DFT results

At the LAK on r2SCAN geometries level, an H atom (neighbours Ga at 1.53 Å (which has 3 O); nearest O at 2.33 and 2.76 Å) at interstitial H (charge -1; as H on metal; nearest metals Ga at 1.5 Å, Ga at 2.7 Å, Ga at 2.9 Å, In at 3.2 Å and Ga at 3.3 Å) in amorphous In-Ga oxide (In:Ga = 1:5) (remark: such values missed their lab check, which had only other elements; a learned potential made the glass; usually not the lowest form at this charge; includes a lasting rearrangement of the glass) shows a quadrupole coupling C_Q of ²H of 0.082 MHz and a field-gradient asymmetry η of 0.06.